crystal; case; method; remark; Mo 3d5/2 core-level binding energy (CLBE, Fermi-level reference, aligned to one measured peak) [eV]; Mo 3d5/2 core-level shift with respect to the substrate line [eV]; initial-state component of the Mo 3d5/2 binding energy shift with respect to the substrate line [eV]; Mo 3d5/2 core-level shift from the substrate line (final-state part only) [eV]
clean (110) surface of molybdenum; "surface Mo atom (bonded to H and 10 Mo; level with the adsorbate-free surface's top heavy atom; one of 3 alike) beside reacted HI (split into I (on Mo) and H (on Mo)), adsorption density 0.89 nm⁻²"; r2SCAN ΔSCF on r2SCAN+rVV10 geometries; "its lab check passed, but had no case like this; other products may be lower"; 227.75; -0.15; -0.01; -0.14